Computed values

[PET-OMat-S (machine-learned potential)] monoclinic Co3Ni5 (P2/m): B0 = 189 GPa
[PET-OMat-S (machine-learned potential)] hexagonal In2Ni2Te (P-6m2): B0 = 77 GPa
[DFT (PBEsol)] orthorhombic Li2CaI4 (Cmmm): B0 = 17 GPa
[DFT (PBEsol)] tetragonal magnesium boron nitride (Mg3BN3) (P4/mmm): B0 = 119 GPa